{"formula": "amorphous mixed oxide of indium, gallium and zinc in the atomic proportions 1:2:1", "case": "Zn atom (bonded to 4 O; 3.85 Å from the defect) at interstitial H (charge -1; as H on metal; nearest metals Ga at 1.5 Å, Ga at 2.6 Å, Ga at 2.8 Å, Ga at 3.4 Å and Zn at 3.4 Å)", "xc": "r²SCAN", "remark": "not checked against measurements; a learned potential made the glass; usually not the lowest form at this charge; includes a lasting rearrangement of the glass; without the cell's charged background, about 0.2 eV higher per unit of positive charge; with the core hole its sign may differ", "initial-state Zn 1s core-level binding energy shift relative to the Zn average in the defect-free film [eV]": -0.33, "initial-state contribution to the Zn 1s binding energy shift, referenced to the same atom with no defect present [eV]": 0.12}
{"formula": "crystalline SiGe (F-43m) containing 6.25 Be_Ge impurities per hundred Ge sites (1.5×10²¹ cm⁻³)", "case": "ordered alloy, periodically repeated neutral dopants, lattice constants fixed at the undoped r2SCAN values, no SOC", "xc": "LAK on r2SCAN geometries", "remark": "not checked against measurements", "energy shift of the top of the valence band on doping, with the cores of the host atoms lined up [eV]": 0.303, "fraction of spectral weight preserved at the valence band edge [%]": 94, "fraction of the valence band edge state on beryllium [%]": 5.3, "ΔE_CBM (doped minus undoped, host cores aligned) [eV]": 0.173, "CBM spectral weight [%]": 98, "Be character of the CBM [%]": 0.6}